Task: estimate the HSE06-D3(BJ) on r2SCAN+rVV10 geometries result for a bilayer of GaSe-type Ga2SeTe (Te-Ga-Ga-Se from the bottom) on SnSe2 midway between AbC AccA and AbC BaaB stacking (sites lettered from the bottom, anions in capitals, strained to a common lattice) (remark: not checked against measurements; sensitive to the layer spacing, which this method didn't relax).
Answer: energy relative to AbC AccA stacking 40.09 meV per unit cell